Computed values

DFT (r2SCAN) gives Y2SO6 (I-42m) (remark: doubtful) a reciprocal of the direction-averaged inverse hole effective mass of 2.061 m_0.

r2SCAN+D3(BJ) gives ScSb3Se4Te2 (Cm) (-3% uniaxial strain along [010]) a reciprocal of the direction-averaged inverse hole effective mass of 0.486 m_0, an E_strained − E_unstrained of 6.021 meV/atom and an axial stress under uniaxial loading (tensile positive) of -2.235 GPa.

hybrid DFT (HSE06) predicts that SrCaTiO₄ (Cmcm) (remark: doubtful) has a reciprocal of the direction-averaged inverse hole effective mass of 1.366 m_0.

hybrid DFT (HSE06) gives BaSiF6 (R-3) (remark: doubtful) a reciprocal of the direction-averaged inverse hole effective mass of 5.487 m_0.

DFT (PBEsol) gives CsK₂TlCl₄ (P2/m) (+1.5% (010) biaxial strain) a reciprocal of the direction-averaged inverse hole effective mass of 1.792 m_0, a 50th-percentile optical transition energy of 8.592 eV, an E_strained − E_unstrained of 1.209 meV/atom and a direction-averaged in-plane stress σ_ip (positive for tension) of 0.436 GPa.

DFT (PBEsol) gives LaScO3 (P2/c) (on the lattice of LaLuO3) (remark: doubtful) a reciprocal of the direction-averaged inverse hole effective mass of 1.379 m_0.

DFT (r2SCAN) gives Al₆Si₅ (R3̄c) a reciprocal of the direction-averaged inverse hole effective mass of 0.363 m_0, a polycrystalline shear modulus in the Voigt-Reuss-Hill approximation of 50.60 GPa, a Hill-averaged Young's modulus of 125.9 GPa, an elastic stiffness c11 of 148.0 GPa and an elastic stiffness c12 of 45.66 GPa.

r2SCAN+D3(BJ) gives Sr₂MgI₆ (C2/m) a reciprocal of the direction-averaged inverse hole effective mass of 0.839 m_0, a polycrystalline shear modulus in the Voigt-Reuss-Hill approximation of 5.98 GPa, a Hill-averaged Young's modulus of 15.44 GPa and a Poisson's ratio (Voigt–Reuss–Hill average) of 0.291.

DFT (LDA) predicts that C22H12O2 (P1) has a reciprocal of the direction-averaged inverse hole effective mass of 3.563 m_0.

DFT (PBEsol) gives Ba₃ZrTi₂O₉ (Amm2) (+1% (001) biaxial strain) (remark: doubtful) a reciprocal of the direction-averaged inverse hole effective mass of 1.360 m_0.

r2SCAN+rVV10 gives CSe2 (Pa-3) a reciprocal of the direction-averaged inverse hole effective mass of 1.164 m_0.

WC predicts that Mg6Te5Se (C2/m) (remark: doubtful) has a reciprocal of the direction-averaged inverse hole effective mass of 0.297 m_0.

r2SCAN+D3(BJ) predicts that C₆H₁₁NO₂ (P1̄) (uniaxial strain ε = +1% along [010]) (remark: doubtful: a label or description may not fit the structure that was computed) has a reciprocal of the direction-averaged inverse hole effective mass of 4.184 m_0 and an axial stress under uniaxial loading (tensile positive) of 0.093 GPa.

DFT (r2SCAN) predicts that CaPbSn₂O₆ (Pmm2) (remark: doubtful) has a reciprocal of the direction-averaged inverse hole effective mass of 1.927 m_0.

TASK predicts that MgLu₂SiO₆ (R3̄) (remark: doubtful) has a reciprocal of the direction-averaged inverse hole effective mass of 0.904 m_0.

DFT (r2SCAN) predicts that LiLa₂FeO₆ (R3̄) (uniaxial strain ε = -0.75% along [0001]) (remark: not the ground state) has a reciprocal of the direction-averaged inverse hole effective mass of 1.402 m_0, a maximum local spin moment of 2.458 μB, an E_strained − E_unstrained of 0.451 meV/atom and an axial stress under uniaxial loading (tensile positive) of -1.711 GPa.